DFT results

Compound & Space group & System & Theory & Result \\
\hline
zincblende aluminum phosphide & F-43m & -4.5% uniaxial strain along [110], other dimensions held & GFN1-xTB (tight binding) & lowest optical-branch frequency at the BZ center (negative for an imaginary mode) 389.2 cm⁻¹ \\
L10 FeNi & P4/mmm & -1% biaxial strain in the (001) plane & EAM (force field) & lowest optical-branch frequency at the BZ center (negative for an imaginary mode) 195.7 cm⁻¹ \\
wurtzite mercury telluride & P63mc & -0.75% biaxial strain in the (11-20) plane & LDA & lowest optical-branch frequency at the BZ center (negative for an imaginary mode) 16.32 cm⁻¹ \\
zinc metagermanate ilmenite & - & - & rigid-ion Morse (force field) & lowest optical-branch frequency at the BZ center (negative for an imaginary mode) 151.6 cm⁻¹ \\
tetragonal gold(I) bromide (AuBr) & P42/ncm & - & MACE-MPA-0+D3(BJ) (machine-learned potential) & lowest optical-branch frequency at the BZ center (negative for an imaginary mode) 22.50 cm⁻¹ \\
rhombohedral Bi2GeTe4 & R-3m & -3% biaxial strain in the (0001) plane, other dimensions held & GFN1-xTB (tight binding) & lowest optical-branch frequency at the BZ center (negative for an imaginary mode) -150.7 cm⁻¹ \\
tetragonal Hf2O6SnSr & P4/mmm & - & PBEsol & lowest optical-branch frequency at the BZ center (negative for an imaginary mode) -144.4 cm⁻¹; mean high-frequency relative permittivity 5.714; long-wavelength index of refraction (isotropic average) 2.390; extraordinary minus ordinary refractive index -0.071 \\
wurtzite cadmium sulfide & P63mc & -1.6% biaxial strain in the (0001) plane & LDA & lowest optical-branch frequency at the BZ center (negative for an imaginary mode) 39.13 cm⁻¹ \\